## GB diffusion of Ge in fcc Al, Σ9 (221)[1-10] symmetric tilt boundary
DFT-PBEsol results
remark: the same calculation in r2SCAN missed its lab check
activation energy including any defect formation (along [1-10]): 0.67 eV
activation energy including any defect formation (along [11-4]): 0.87 eV
activation energy in the easiest direction minus the bulk's: -0.62 eV
activation energy in the easiest direction minus the bulk's, plus the segregation energy: -0.85 eV

## the reaction CH3CHCHC* → CH2CHCHC* + H* on Al-terminated θ-CuAl2(001)
harmonic transition-state theory on optB88-vdW//rev-vdW-DF2 results
remark: the same calculation in rev-vdW-DF2 missed its lab check on barriers
log10 of the forward rate constant in s⁻¹ (200 °C): 1.8
log10 of the forward rate constant in s⁻¹ (300 °C): 3.8
log10 of the forward rate constant in s⁻¹ (400 °C): 5.2
log10 of the backward rate constant in s⁻¹ (300 °C, per site at unit coverages): 4.5

## aqueous hydrolysis of the silicon model compound Si(OH)<sub>3</sub>-SiH<sub>3</sub> at the Si-Si bond, associative reaction in pure water with 3 more waters included explicitly
ωB97M-V/C-PCM//B3LYP-D4 results
remark: this method missed its lab check
Gibbs energy of the product complex relative to the separated reactants (25 °C): -100.8 kJ/mol

## a shorted capacitor of tetragonal (P4mm) PbTiO3 (001) between Pt(001) electrodes, 9 cation planes thick, ending in TiO2, fcc Pt strained to fit the film, abrupt single-domain model
r²SCAN+rVV10 results
remark: not checked against measurements
lower principal strain of the electrode to fit the film (positive if tensile): -1.4 %
higher principal strain of the electrode to fit the film (positive if tensile): -1.4 %

## corundum (Al<sub>2</sub>O<sub>3</sub>), vacancy–H defect pair (V<sub>Al</sub>–H<sub>i</sub>), charge 0, spin 1, about C1 symmetry, nucleus: H with 1 O at 0.98 Å, part of the defect, 3.22 Å from the atom with the most spin
r²SCAN on HSE06 geometries results
remark: the ground state is unsure
isotropic ¹H hyperfine coupling a: -0.13 MHz
axial ¹H hyperfine coupling b (A∥ = a + 2b): 2.19 MHz
net spin on the atom (in its Voronoi cell): 0.002 electrons

## Ti segregated at the Σ9 (221)[1-10] symmetric tilt grain boundary in fcc Cu, substitutional at a Cu site 2.2 Å from the GB plane, one solute per 0.77 nm²
DFT-r2SCAN results
remark: this method missed its lab check
segregation energy from a substitutional site in bulk Cu (negative if bound): -0.03 eV

## an adatom of K on free-standing monolayer 1T-HfS2
r²SCAN+rVV10 results
remark: a shallow level, mostly set by the cell's size; depends on the cell's size; such values missed their lab check
transition level above valence band (+1/0): 1.40 eV
transition level below conduction band (+1/0): 0.22 eV
transition level relative to the vacuum level (+1/0): -5.30 eV

## amorphous multicomponent oxide with In, Ga and Zn cations in a mole ratio of 5:1:6, In atom (bonded to 5 O; 2.78 Å from the defect) at interstitial H (charge +1; as a hydroxyl; nearest metals Zn at 2.2 Å, Zn at 2.3 Å, Zn at 2.4 Å, In at 2.8 Å and In at 2.9 Å)
DFT-r2SCAN results
remark: not checked against measurements; a learned potential made the glass; without the cell's charged background, about 0.2 eV higher per unit of positive charge; with the core hole its sign may differ
initial-state In 1s binding-energy shift (relative to its element's mean in the defect-free film): 0.32 eV
initial-state In 1s binding-energy shift (relative to the same atom without the defect): 0.10 eV

## N(CH<sub>3</sub>)<sub>2</sub>-covered Si/Ti-terminated Ti<sub>5</sub>Si<sub>3</sub>(0001), supercell area of 1.44 nm²
optB88-vdW//rev-vdW-DF2 results
remark: not checked against measurements; its magnetic state may differ from rev-vdW-DF2's
mean formation energy per adsorbate (4.2 per nm², against CH4(g), NH3(g) and H2(g)): 0.60 eV

## an O vacancy in amorphous In-Ga-Zn oxide (In:Ga:Zn = 1:1:4), 156-atom sample no. 4
r²SCAN + transition-state theory results
remark: a learned potential made the glass; not checked against measurements
log10 of the defect's diffusivity in cm²/s (at 100 °C, Fermi level at the conduction band minimum, with trapping at charge 0): -20.3
log10 of the defect's diffusivity in cm²/s (at 200 °C, Fermi level at the conduction band minimum, with trapping at charge 0): -16.2
log10 of the defect's diffusivity in cm²/s (at 300 °C, Fermi level at the conduction band minimum, with trapping at charge 0): -13.4
log10 of the defect's diffusivity in cm²/s (at 400 °C, Fermi level at the conduction band minimum, with trapping at charge 0): -11.4

## quartz (SiO<sub>2</sub>) in P3<sub>2</sub>21, #154, B substitutional on Si (BSi), total magnetization (μB): 2 for q = +1, 1 for q = 0, metastable minimum for q = 0
DD-r²SCAN results
remark: the same atoms are lower as another defect; such values missed their lab check
vertical emission energy if radiative (electron capture at charge +1): 6.65 eV
vertical photoionization energy (electron release from charge 0): 10.41 eV
vertical emission energy if radiative (hole capture at charge 0): 0.17 eV
vertical photoionization energy (hole release from charge +1): 3.93 eV

## gas-phase reaction Ru(CO)4(SMe2) → Ru(CO)4 + Me2S
r²SCAN-D4//PBE0-D3(BJ) results
remark: this method missed its lab check
bond dissociation enthalpy at 298 K: 118.9 kJ/mol